Simulation summary

When SrSnHf2O6 (P4/mmm, no. 123) is calculated with LAK, the calculated smallest valence-to-conduction band gap at the same k-point is 3.598 eV.
We ran PBE+D3(BJ) on AuIn (Cmmm, no. 65) (under 6 GPa pressure) (remark: doubtful) and found that its mean carrier speed at the Fermi energy is 13.30 10⁵ m/s.
We ran MACE-MPA-0 (machine-learned potential) on W2MoSi6 (C2/m, no. 12) (biaxially strained by +0.5% in the (010) plane) and found that its E(ε) − E(0) is 1.245 meV per atom and its average in-plane normal stress (+ tensile, − compressive) is 2.944 GPa.
We ran PBEsol on iron monoarsenide (P6_3/mmc, no. 194) (starting from the wurtzite structure) (remark: not the ground state) and found that its ΔH_f is 0.2 eV atom⁻¹. In experiments on FeAs (westerveldite, Pnma), the formation enthalpy is -43.51 kJ/mol (298.15 K).
We ran SCAN on Tl2VCS (P-6m2) (spins ferromagnetic) (remark: doubtful) and found that its ΔH_f is 0.2 eV atom⁻¹.
When GaYN2 (P3m1, no. 156) is calculated with PBE (remark: doubtful), the reciprocal of the direction-averaged inverse hole effective mass is 1.742 m_0.
When Ca5Ni17Ge8 (Amm2, no. 38) is calculated with PBE, the atomic volume is 15 Å³/atom.
When Ge3Sb2Se3Te3 (C2/m) (+0.8% biaxial strain in the (001) plane) is calculated with PBEsol, the unit-cell parameter a is 13.15 Å, the length of lattice vector b is 5.785 Å, the c-axis length is 8.161 Å, the crystal density is 6.151 g/cm3, the average nearest-neighbour interatomic distance is 2.795 Å and the smallest first-neighbour distance of tellurium is 2.879 Å.
When ordered Mg0.5Cd0.25Zn0.25O (R3m, no. 160) (under 4.5 GPa pressure) is calculated with PBE, the unit-cell parameter a is 3.072 Å, the c-axis length is 30.62 Å, the crystal density is 5.780 g/cm3, the average nearest-neighbour interatomic distance is 2.153 Å, the smallest first-neighbour distance of oxygen is 2.109 Å and the largest O–ligand distance in the first coordination shell is 2.341 Å.
We ran LDA on Pb2SnTiO6 (P4mm) and found that its ΔH_f is -2.2 eV atom⁻¹.
When Mn3HgSeSTe2 (P3m1, no. 156) is calculated with PBEsol, the maximum local spin moment is 4.317 μ_B.
When Sc2CO (R-3m) (+1.6% biaxial strain in the (0001) plane) is calculated with r²SCAN, the lattice strain Δd/d_0 of the (0001) planes is -0.714 %.
When ReSeTe (P-6m2, no. 187) is calculated with rev-vdW-DF2, the atomic volume is 23 Å³/atom.
When YIn4N5 (C2/m, no. 12) (in the unit cell of YSc4N5) is calculated with PBEsol (remark: without LO-TO splitting), the highest optical phonon frequency at Γ is 627 cm⁻¹.
When YCuOS (P-6m2, no. 187) is calculated with SevenNet-l3i5 (machine-learned potential), the ΔH_f is -1.5 eV atom⁻¹.
When a two-dimensional crystal of ZnSiS3 is calculated with PBEsol (remark: doubtful), the work function Φ is 5.2 eV.
We ran r²SCAN on SiC (P-6m2) and found that its elastic stiffness c33 is 549.1 GPa, its elastic stiffness c44 is 115.8 GPa, its ν_VRH is 0.172, its longitudinal wave speed c_L in a polycrystal is 11.94 km/s, its transverse wave speed c_T in a polycrystalline solid is 7.517 km/s and its Debye characteristic temperature from elastic data is 1110 K. When SiC (3C, F-43m) is measured, the Debye temperature is 1200 K (quoted as acoustic-phonon Debye temperature, approximate). When SiC (phase not stated) is measured, the Poisson's ratio is 0.19 (ceramic, sintered), the longitudinal speed of sound is 11.73 km/s (ultrasonic) and the transverse speed of sound is 7.27 km/s.
When Ir3O8 (Cmmm, no. 65) is calculated with MACE-MPA-0 (machine-learned potential), the ΔH_f is -0.7 eV atom⁻¹.
We ran PET-OMat-S (machine-learned potential) on TiRuO3 (R3c, no. 161) (under 5 GPa pressure) and found that its atomic volume is 10 Å³/atom.
When TaNb2N3 (P-3m1, no. 164) is calculated with LDA, the average DOS within approximately ±0.2 eV of the Fermi level is 0.453 states/eV per atom.
We ran PBE on Pb3Ge2Si (P3m1, no. 156) (in the unit cell of Sn3Ge2Si) and found that its average nearest-neighbour interatomic distance is 2.660 Å and its mean bond length between the Pb site and its 4 nearest neighbours is 2.671 Å.
When ottemannite ditin trisulfide (applied [010]–[001] shear of +0.75%) is calculated with rev-vdW-DF2 (remark: doubtful), the electron band mass is 0.88 m_0.
When WSSe (P3m1, no. 156) is calculated with GFN1-xTB (tight binding), the atomic volume is 18 Å³/atom.
When Mn6RuPdN2 (P4/mmm, no. 123) is calculated with PBE (remark: doubtful), the atomic volume is 12 Å³/atom.